DFT results

| Crystal | Symmetry | Case | Functional | Result |
|---|---|---|---|---|
| TiTaNbC3 | P3m1 | - | DFT-PBEsol | density of states N(E) averaged over approximately E_F ± 0.4 eV 0.320 states/eV per atom |
| Sc3Al2N5 | C2/m | (100) surface, 3.5 Å film | DFT (r2SCAN) | ionization energy 4.98 eV |